Computed values

r²SCAN+rVV10 gives the reaction Si2H6(g) → SiH3* + SiH3* (dissociative adsorption; the two halves go to the two atoms of one dimer) at whichever two nearby dimer atoms give the lowest path (bare Si and bare Si) on clean Si-terminated Ge(001)-(2×1) (cell cross-section 2.56 nm² parallel to the surface) a zero-point vibrational contribution to the activation energy out of the adsorbed precursor state of -0.04 eV, a zero-point energy correction to the transition-state energy relative to the separated reactants of -0.02 eV, a zero-point vibrational contribution to ΔE$_{ads}$ in the pre-reaction state of 0.02 eV and a ZPE correction to the reaction energy, separated reactants → product of 0.05 eV. r²SCAN+rVV10 predicts that the reaction Si-H* + AlMe2(OiPr) → Si-AlMe(OiPr)* + CH4 (ligand exchange on a hydrogen-ended surface) on Si(111):H (one H per top-layer Si) (calculated in a cell of 1.15 square nanometers) has a ZPVE correction to ΔE‡ referenced to the adsorbed reactants of 0.00 eV, a zero-point energy correction to the transition-state energy relative to the separated reactants of 0.00 eV, a ΔZPE_ads (pre-reaction state) of 0.00 eV and a change in zero-point energy from isolated reactants to isolated products of 0.06 eV. r²SCAN+rVV10 gives the etch step (*O)3Si(OH) + SF4(g) → (*O)3SiF + SF3(OH)(g) (SF4 replacing OH) on amorphous SiO$_{2}$ slab with an areal density of 4.1 OH per nm² (one Si at the site coordinated before the step to O at 1.59, 1.61, 1.64 and 1.65 Å, 1.45 nm² simulation cell) (remark: one patch of a glass that a learned potential made; one site of one small amorphous model; the surface is metastable, as it has a lower form) a ZPE correction to E$_{a}$ (from the adsorbed state) of 0.00 eV, a zero-point energy correction to the transition-state energy, relative to the separated reactants of 0.02 eV, a change in zero-point energy on adsorption, before reaction of 0.02 eV and a zero-point vibrational energy correction to the overall reaction energy, separated reactants to separated products of 0.01 eV. r²SCAN+rVV10 gives the reaction C (second layer) + Si (top layer) → C (top layer) + Si (second layer) (direct exchange between the top two layers; the two bonded atoms swap places directly, with no adatom or vacancy to help) on H/Si(001)-(2×1) with ε∥ = +1.5% (cell cross-section 2.44 nm² parallel to the surface) a zero-point vibrational energy correction to the barrier height of -0.04 eV and a ΔZPE of reaction of 0.09 eV. r²SCAN+rVV10 gives the reaction O-H* + SiMe3(NMe2) → O-SiMe3* + HNMe2 (first ligand exchange) on monoclinic ZrO$_{2}$(001) ALD starting surface with 7.5 bridging hydroxyls (OH) per nm² (cell cross-section 1.07 nm² parallel to the surface) a zero-point vibrational contribution to the activation energy out of the adsorbed precursor state of 0.02 eV, a zero-point energy correction to the transition-state energy relative to the separated reactants of 0.03 eV, a zero-point vibrational contribution to ΔE$_{ads}$ in the pre-reaction state of 0.01 eV and a zero-point vibrational energy (ZPVE) correction to the reaction energy between separated reactants and separated products of 0.05 eV. r²SCAN+rVV10 gives the etch step (*N)2SiF2 + HCl(g) → (*N)SiClF2 + *NH (HCl breaking the Si-N back bond; once the site has reacted with 1 HF) on a-Si$_{3}$N$_{4}$ with 4.3 NH$_{2}$/nm² and 4.3 NH/nm² (1.16 nm² slab cell, reaction at the Si with starting bonds of 1.59 and 1.61 Å to F and 1.73 and 1.75 Å to N, of which the 1.73 Å one is cleaved) (remark: one patch of a glass that a learned potential made; one site of one small amorphous model; the surface is metastable, as it has a lower form) a barrier ZPE correction (referenced to the adsorbed initial state) of 0.08 eV, a ZPE correction to the transition-state energy relative to the separated reactants of 0.14 eV and a vibrational zero-point correction to ΔE$_{ads}$ of the unreacted molecule of 0.05 eV. r²SCAN+rVV10 predicts that the reaction GaCl3(g) + H* → GaCl2* + HCl(g) (exchange with a surface group; the two bonds swap partners) at a surface Ge atom on H/Ge(001)-(2×1) (cell cross-section 2.56 nm² parallel to the surface) has a zero-point vibrational contribution to the activation energy out of the adsorbed precursor state of -0.10 eV, a zero-point energy correction to the transition-state energy relative to the separated reactants of -0.08 eV, a zero-point vibrational contribution to ΔE$_{ads}$ in the pre-reaction state of 0.01 eV and a zero-point vibrational energy (ZPVE) correction to the reaction energy between separated reactants and separated products of -0.03 eV. r²SCAN+rVV10 gives the reaction Te (adatom) + Si (top layer) → Te (top layer) + Si (adatom) (an adatom's exchange into the top layer) on clean Si(001)-2×1, strained by +1.5% in its plane (2.44 nm² cell) (remark: a bare dimer is flat rather than buckled in some state; a structure isn't fully relaxed; on this stretched face a flat dimer may be lower) a zero-point vibrational energy correction to the barrier height of -0.05 eV. r²SCAN+rVV10 gives the ligand transfer O* + MoF6 → O-MoF5* + F*, which hands F to a top Mo atom (originally bonded to 6 O) on clean (010)-oriented α-MoO$_{3}$ slab (simulation cell with a 1.29 nm² cross-section parallel to the surface) (remark: the slab may be too thin) a ZPE correction to E$_{a}$ (from the adsorbed state) of 0.01 eV, a zero-point energy correction to the transition-state energy, relative to the separated reactants of 0.03 eV, a change in zero-point energy on adsorption, before reaction of 0.02 eV and a ZPE correction to the reaction energy (separated reactants → product) of 0.03 eV. r²SCAN+rVV10 gives the reaction O-H* + SiPh(OMe)3 → O-SiPh(OMe)2* + MeOH (first ligand exchange) on m-HfO$_{2}$($\bar{1}$11) surface with mixed hydroxylation, 2.3 bridging and 2.3 terminal OH per nm² (cell cross-section 1.31 nm² parallel to the surface) (remark: the saddle covers only a later part of the step) a zero-point correction to the activation barrier, from the start of the path of -0.06 eV and a zero-point energy correction to the transition-state energy relative to the separated reactants of -0.04 eV. r²SCAN+rVV10 gives the reaction OH* + aniline → NHPh* + H2O (surface group's replacement) on hydroxylated α-Al$_{2}$O$_{3}$(0001) surface (15.3 bridging OH nm⁻²) (cell cross-section 1.37 nm² parallel to the surface) a zero-point vibrational contribution to the activation energy out of the adsorbed precursor state of -0.15 eV, a zero-point energy correction to the transition-state energy relative to the separated reactants of -0.13 eV and a zero-point vibrational contribution to ΔE$_{ads}$ in the pre-reaction state of 0.02 eV. r²SCAN+rVV10 predicts that the ligand transfer F* + AlH(CH3)2 → H* + AlF(CH3)2, which hands H to a top Zn atom (originally bonded to 4 F and 1 O) on fluorinated ZnO(10$\bar{1}$0) in the wurtzite structure, 11.9×10¹⁴ F/cm² (simulation cell with a 1.34 nm² cross-section parallel to the surface) (remark: the surface is metastable, as it has a lower form) has a ZPE correction to E$_{a}$ (from the adsorbed state) of -0.06 eV, a zero-point energy correction to the transition-state energy, relative to the separated reactants of 0.05 eV, a change in zero-point energy on adsorption, before reaction of 0.11 eV and a zero-point vibrational energy correction to the overall reaction energy, separated reactants to separated products of 0.00 eV. r²SCAN+rVV10 gives the reaction Mg (adatom) + In (top layer) → Mg (top layer) + In (adatom) (an adatom's exchange into the top layer) on bare InP(110) surface (cell cross-section 1.47 nm² parallel to the surface) (remark: its electronic state is in doubt) a zero-point vibrational energy correction to the barrier height of -0.01 eV. r²SCAN+rVV10 predicts that the reaction N-H* + ZrCp(NMe2)3 → N-Zr(C5H5)(NMe2)2* + HNMe2 (first ligand exchange) on AlN(10$\bar{1}$0) surface with every top-layer Al capped by one NH$_{2}$ and every top-layer N capped by one H (cell cross-section 0.93 nm² parallel to the surface) has a zero-point vibrational contribution to the activation energy out of the adsorbed precursor state of -0.09 eV, a zero-point energy correction to the transition-state energy relative to the separated reactants of -0.08 eV, a zero-point vibrational contribution to ΔE$_{ads}$ in the pre-reaction state of 0.01 eV and a zero-point vibrational energy (ZPVE) correction to the reaction energy between separated reactants and separated products of 0.00 eV. r²SCAN+rVV10 predicts that the etch step *TiF + *F → TiF2(g) (the Ti is an adatom, and takes F from the terrace) on Ti(0001) bearing 7.6 terrace F per nm² (simulation cell with a 1.19 nm² cross-section parallel to the surface) (remark: r2SCAN+rVV10's magnetism here may be an artefact; the initial surface has a lower form) has a ΔE$_{ZPE}$ for the activation barrier of -0.03 eV. r²SCAN+rVV10 predicts that the reaction Ru(dmbd)(CO)3 → C9H9O3Ru* + H* (dissociative adsorption; dmbd = 2,3-dimethylbutadiene) on O-precovered Ru(0001) (0.25 ML, hcp hollows, 2×2 overlayer) (cell cross-section 1.01 nm² parallel to the surface) has a zero-point vibrational contribution to the activation energy out of the adsorbed precursor state of -0.19 eV, a zero-point energy correction to the transition-state energy relative to the separated reactants of -0.18 eV, a zero-point vibrational contribution to ΔE$_{ads}$ in the pre-reaction state of 0.01 eV and a ZPE correction to the reaction energy, separated reactants → product of -0.13 eV. r²SCAN+rVV10 predicts that the reaction Cl* + H* → HCl(g) (recombinative desorption) at the two atoms of one dimer (Si-Cl and Si-H) on otherwise adsorbate-free Si$_{0.75}$Ge$_{0.25}$(001)-2×1 (cell cross-section 2.41 nm² parallel to the surface) (remark: one random arrangement of the alloy; the saddle may be that of another motion; the surface rearranged as it relaxed) has a zero-point vibrational energy correction to the barrier height of -0.05 eV. r²SCAN+rVV10 gives the reaction CH3* + H* → CH4(g) (recombinative desorption) at two bonded surface atoms (Ga-CH3 and N-H) on otherwise clean GaN(11$\bar{2}$0) surface (cell cross-section 1.14 nm² parallel to the surface) a zero-point vibrational energy correction to the barrier height of -0.14 eV and a zero-point energy correction to the reaction energy to the separated products of -0.07 eV. r²SCAN+rVV10 predicts that the reaction O-H* + (O)2TiCl2* → (O)3TiCl* + HCl (later ligand exchange; following O-H* + TiCl4 → O-TiCl3* + HCl and then O-H* + O-TiCl3* → (O)2TiCl2* + HCl; the grafted Ti is bonded to two O of the surface) on anatase TiO$_{2}$(001) with a terminal hydroxyl coverage of 4.7 OH/nm² (cell cross-section 1.28 nm² parallel to the surface) has a zero-point vibrational energy correction to the barrier height of 0.00 eV.